First-principles data

Calculations on amorphous In-Ga oxide (In:Ga = 1:2) (defect-free) with r²SCAN with semicore states (remark: such values missed their lab check, which had only other elements; a learned potential made the glass) yield a mean size of the quadrupole coupling C_Q of ¹¹⁵In (mean over 8 quenched samples) of 238 MHz, a mean size of the quadrupole coupling C_Q of ¹¹⁵In (lowest of 8 quenched samples) of 224 MHz, a mean size of the quadrupole coupling C_Q of ¹¹⁵In (highest of 8 quenched samples) of 259 MHz and a scatter (1σ) of the mean size of the quadrupole coupling C_Q of ¹¹⁵In (over 8 quenched samples) of 12 MHz.
With LAK on r²SCAN geometries, we obtain for the 7 In atoms in amorphous In-Ga-Zn oxide (In:Ga:Zn = 1:3:6) (defect-free, quenched sample 8) (remark: such values missed their lab check, which had only other elements; a learned potential made the glass) a mean size of the quadrupole coupling C_Q of ¹¹⁵In (over all) of 216 MHz and a mean size of the quadrupole coupling C_Q of ¹¹⁵In (over the 6 bonded to 5 O) of 221 MHz.
Calculations on the 48 In atoms in amorphous In-Ga oxide (In:Ga = 2:1) (defect-free, quenched sample 3) with LAK on r²SCAN geometries (remark: such values missed their lab check, which had only other elements; a learned potential made the glass) yield a mean size of the quadrupole coupling C_Q of ¹¹⁵In (over all) of 188 MHz, a mean size of the quadrupole coupling C_Q of ¹¹⁵In (over the 17 bonded to 5 O) of 224 MHz and a mean size of the quadrupole coupling C_Q of ¹¹⁵In (over the 30 bonded to 6 O) of 169 MHz.
With r²SCAN with semicore states, we obtain for the 24 In atoms in a-In-Zn-O (cation ratio In:Zn = 1:2) (defect-free quenched configuration #6) (remark: such values missed their lab check, which had only other elements; a learned potential made the glass) a mean size of the quadrupole coupling C_Q of ¹¹⁵In (over all) of 221 MHz, a mean size of the quadrupole coupling C_Q of ¹¹⁵In (over the 15 bonded to 5 O) of 237 MHz and a mean size of the quadrupole coupling C_Q of ¹¹⁵In (over the 9 bonded to 6 O) of 194 MHz.